Calculated properties

bare Cu(111) versus methylated amorphous SiO2 (SiOCH model) with 2.8 Si-CH3 per nm² and 1.4 OH per nm², initial uptake of bis(diethylamino)silane after the inhibitor (dimethylamino)trimethylsilane (100 Pa; a layer with a one-molecule gap in each cell wherever it stays, which leaves SiOCH with none), 10 Pa precursor partial pressure
functional: transition-state theory on optB88-vdW//r2SCAN+rVV10 (no better than guessing on published processes)
remark: r2SCAN+rVV10 missed its lab check on sticking probabilities; first steps on ideal surfaces, not a film's selectivity; one patch of a glass that a learned potential made; the slab may have a lower form; this approach missed its lab check on selectivity; uptake on Cu(111) may be too high; uptake on SiOCH may be too high
log10 of the uptake rate on Cu(111) over that on SiOCH (150 °C): 0.0
log10 of the uptake rate on Cu(111) over that on SiOCH (250 °C): 0.5
log10 of the uptake rate on Cu(111) over that on SiOCH (350 °C): 1.5